Computed values

DFT (r2SCAN) gives Cu5Sb2 [Ibam, No. 72] a reflectance at a wavelength of 450 nm of 63 %, a reflectance at a wavelength of 550 nm of 60 %, a reflectance at a wavelength of 633 nm of 57 % and a reflectance at a wavelength of 650 nm of 57 %. DFT (r2SCAN) predicts that AgRh5Mg2B2 [P4/mbm, No. 127] has a reflectance at a wavelength of 450 nm of 49 %, a reflectance at a wavelength of 550 nm of 55 %, a reflectance at a wavelength of 633 nm of 58 % and a reflectance at a wavelength of 650 nm of 59 %. DFT (r2SCAN) gives Al5Ag3 [Amm2, No. 38] a reflectance at a wavelength of 450 nm of 76 %, a reflectance at a wavelength of 550 nm of 76 %, a reflectance at a wavelength of 633 nm of 79 % and a reflectance at a wavelength of 650 nm of 80 %. DFT (r2SCAN) predicts that Ca2CuGe3 [Fmmm] has a reflectance at a wavelength of 450 nm of 48 %, a reflectance at a wavelength of 550 nm of 47 %, a reflectance at a wavelength of 633 nm of 43 % and a reflectance at a wavelength of 650 nm of 42 %. DFT (r2SCAN) gives ZnPtPdBa [R3m, No. 160] a reflectance at a wavelength of 450 nm of 42 %, a reflectance at a wavelength of 550 nm of 41 %, a reflectance at a wavelength of 633 nm of 47 % and a reflectance at a wavelength of 650 nm of 49 %. DFT (r2SCAN) predicts that Ni5HfSb [P4/mmm, No. 123] has a reflectance at a wavelength of 450 nm of 60 %, a reflectance at a wavelength of 550 nm of 65 %, a reflectance at a wavelength of 633 nm of 67 % and a reflectance at a wavelength of 650 nm of 66 %. DFT (r2SCAN) predicts that BaSr4Zn [P4/mmm] has a reflectance at a wavelength of 450 nm of 43 %, a reflectance at a wavelength of 550 nm of 63 %, a reflectance at a wavelength of 633 nm of 66 % and a reflectance at a wavelength of 650 nm of 65 %. DFT (r2SCAN) predicts that NbIrSi [P21/m] has a reflectance at a wavelength of 450 nm of 52 %, a reflectance at a wavelength of 550 nm of 55 %, a reflectance at a wavelength of 633 nm of 56 % and a reflectance at a wavelength of 650 nm of 56 %. DFT (r2SCAN) gives Al8Au4LaGe [I4/mmm, No. 139] a reflectance at a wavelength of 450 nm of 47 %, a reflectance at a wavelength of 550 nm of 45 %, a reflectance at a wavelength of 633 nm of 42 % and a reflectance at a wavelength of 650 nm of 42 %. DFT (r2SCAN) gives ScCu2Au [Pmmn] a reflectance at a wavelength of 450 nm of 47 %, a reflectance at a wavelength of 550 nm of 47 %, a reflectance at a wavelength of 633 nm of 48 % and a reflectance at a wavelength of 650 nm of 49 %. DFT (r2SCAN) gives ScRh3Sn2 [P-3m1] a reflectance at a wavelength of 450 nm of 42 %, a reflectance at a wavelength of 550 nm of 44 %, a reflectance at a wavelength of 633 nm of 42 % and a reflectance at a wavelength of 650 nm of 42 %. r2SCAN+rVV10 gives Tl2SnTeSe [P21/m] a reflectance at a wavelength of 450 nm of 48 %, a reflectance at a wavelength of 550 nm of 47 %, a reflectance at a wavelength of 633 nm of 46 % and a reflectance at a wavelength of 650 nm of 45 %.